First-principles data

compound & space group & system & method & remark & result \\
\hline
diamond cubic Si & Fd-3m & Sb on Si's site next to a vacancy of Si, in its lowest form at each charge & DD-r2SCAN & the spin is unsure & lowest principal value of the elastic dipole (positive if it expands the crystal) (charge 0) -16.3 eV; middle principal value of the elastic dipole (positive if it expands the crystal) (charge 0) -0.3 eV; highest principal value of the elastic dipole (positive if it expands the crystal) (charge 0) 3.8 eV \\
hafnium zirconium oxide HfZrO4 & Pc, monoclinic & complex of the O vacancy and Sc incorporated on the Hf sublattice, alloy with ordered site occupancies, energetically preferred defect structure taken separately for each charge & r2SCAN & not checked against measurements & lowest principal value of the elastic dipole (positive if it expands the crystal) (charge +1, Fermi level at the valence band top) -4.8 eV; middle principal value of the elastic dipole (positive if it expands the crystal) (charge +1, Fermi level at the valence band top) 2.5 eV; highest principal value of the elastic dipole (positive if it expands the crystal) (charge +1, Fermi level at the valence band top) 4.5 eV \\